Task: estimate the r2SCAN result for SrLaVO4 [Cmcm, #63].
Answer: mean density of states in a window of roughly ±0.4 eV centred on E_F 0.237 states/eV per atom, spin polarization near the Fermi level 98.51 % and maximum local spin moment 1.530 μ_B